When KAg₂VO₄ [I-42m, tetragonal] is calculated with mBEEF, the directionally averaged hole effective mass (harmonic mean) is 1.266 m0. We ran r²SCAN+D3(BJ) on shcherbinaite (V₂O₅) and found that its directionally averaged hole effective mass (harmonic mean) is 2.496 m0.